First-principles data

We ran r2SCAN on Al2CaPt2 (I4/mmm, #139) and found that its density ρ is 8.59 g cm⁻³, its cohesive energy per atom is 5.23 eV/atom and its DOS(EF) is 0.391 per eV per atom.
We ran r2SCAN on YbNi4P2 (P42/mnm) and found that its density ρ is 8.89 g cm⁻³, its energy relative to competing phases is 0 meV per atom, its cohesive energy per atom is 4.73 eV/atom and its DOS(EF) is 0.82 per eV per atom.
Experiment gives Ba3Ga2N4 (Pnna) a density of 6.148 g/cm³ (orthorhombic, calculated from X-ray cell). We ran r2SCAN on Ba3Ga2N4 (Pnna, #52) and found that its density ρ is 6.16 g cm⁻³, its energy relative to competing phases is -21 meV per atom and its cohesive energy per atom is 4.16 eV/atom.
We ran r2SCAN on CuPtS2 (C2/m, #12) and found that its density ρ is 7.55 g cm⁻³, its energy relative to competing phases is 159 meV per atom and its cohesive energy per atom is 4.13 eV/atom.
When Br6GdRb3 (C2, #5) is calculated with r2SCAN, the density ρ is 3.23 g cm⁻³, the energy relative to competing phases is 36 meV per atom and the cohesive energy per atom is 3.48 eV/atom.
When GaP (sphalerite, F-43m) is measured, the cohesive energy is 3.69 eV per atom (298 K, atomization enthalpy, mass spectroscopy). When GaP (zinc blende, F-43m) is measured, the density is 4.138 g/cm³. We ran r2SCAN on wurtzite GaP and found that its density ρ is 4.13 g cm⁻³, its energy relative to competing phases is 10 meV per atom and its cohesive energy per atom is 3.63 eV/atom.
When Ag2In2Se3Te (C2, #5) is calculated with r²SCAN+rVV10, the density ρ is 5.80 g cm⁻³, the energy relative to competing phases is 8 meV per atom and the cohesive energy per atom is 3.23 eV/atom.
When Ca6Cl2HN3 (P-3m1, #164) is calculated with r²SCAN+rVV10, the density ρ is 2.77 g cm⁻³, the energy relative to competing phases is 2 meV per atom and the cohesive energy per atom is 4.31 eV/atom.